DFT results

α-cristobalite SiO2(101) with 4.9 Q³ silanols/nm², surface O atom (bonded to H and Si, and to Al of the adsorbate; 0.1 Å above the adsorbate-free surface's top heavy atom) beside intact adsorbed AlCl, 0.61 nm⁻² coverage by r2SCAN ΔSCF on r2SCAN+rVV10 geometries (remark: its lab check passed, but had no case like this; at best metastable, as a reacted form is lower) => O 1s BE (vs. E_vac of the adsorbate-free surface, one-point calibration to experiment) 539.35 eV, O 1s binding energy shift relative to the substrate peak 1.37 eV, initial-state contribution to the O 1s core-level shift relative to the substrate peak 1.28 eV, final-state term of ΔEB(O 1s) relative to the substrate peak 0.09 eV
a-Al2O3 with OH coverage of 7.2 nm⁻², surface O atom (bonded to H and Al, and to Si of the adsorbate; donating an H bond to Cl; 0.4 Å below the adsorbate-free surface's top heavy atom) beside reacted Si(nPr)Cl3 (split into C3H7Cl2Si (on O) and Cl (with no bond to the surface)), 0.90 nm⁻² coverage by PBEsol ΔSCF on r2SCAN+rVV10 geometries (remark: its lab check passed, but had no case like this; one small patch, and a learned potential made the glass; the surface is metastable, as it has a lower form; other products may be lower) => O 1s BE (vs. E_vac of the adsorbate-free surface, one-point calibration to experiment) 538.02 eV, O 1s binding energy shift relative to the substrate peak 1.98 eV